PET-OMat-S (machine-learned potential) gives In4BP2Sb3 [C2] (remark: without LO-TO splitting) a maximum zone-center phonon frequency (no LO-TO splitting) of 390 1/cm.

PBEsol predicts that tetragonal Li2BaGeO4 [I-42m] (remark: without LO-TO splitting) has a maximum zone-center phonon frequency (no LO-TO splitting) of 692 1/cm.

PET-MAD-S 1.6 (machine-learned potential) predicts that tetragonal Sr2CdPBi [P4/mmm] (remark: without LO-TO splitting) has a maximum zone-center phonon frequency (no LO-TO splitting) of 387 1/cm.

HSEsol predicts that LaCr2AlO6 [R3] (remark: not the ground state; without LO-TO splitting) has a maximum zone-center phonon frequency (no LO-TO splitting) of 755 1/cm.

PBEsol gives trigonal Ag2ClI [P3m1] (under uniaxial strain of +0.5% in the [11-20] direction) (remark: without LO-TO splitting) a maximum zone-center phonon frequency (no LO-TO splitting) of 187 1/cm.

PET-OMat-S (machine-learned potential) predicts that tetragonal Mg5PrLu2 [I4/mmm] (remark: without LO-TO splitting) has a maximum zone-center phonon frequency (no LO-TO splitting) of 221 1/cm.

PBEsol gives monoclinic Y2Si2Se7 [C2/m] (remark: without LO-TO splitting) a maximum zone-center phonon frequency (no LO-TO splitting) of 422 1/cm.

r2SCAN+D3(BJ) gives monoclinic C6H15N3O7 [P2_1] (remark: without LO-TO splitting) a maximum zone-center phonon frequency (no LO-TO splitting) of 3432 1/cm.

PBEsol predicts that monoclinic K3NaAu2As2 [Pm] (remark: without LO-TO splitting) has a maximum zone-center phonon frequency (no LO-TO splitting) of 220 1/cm.

SevenNet-0 (machine-learned potential) predicts that orthorhombic ScFeC2 [Amm2] (remark: without LO-TO splitting) has a maximum zone-center phonon frequency (no LO-TO splitting) of 1189 1/cm.

PBEsol predicts that MgZnSSe [Pm] (-0.8% biaxial strain in the (001) plane) (remark: without LO-TO splitting) has a maximum zone-center phonon frequency (no LO-TO splitting) of 360 1/cm.

SevenNet-l3i5 (machine-learned potential) gives MgLa2HfO6 [R-3] (remark: without LO-TO splitting) a maximum zone-center phonon frequency (no LO-TO splitting) of 684 1/cm.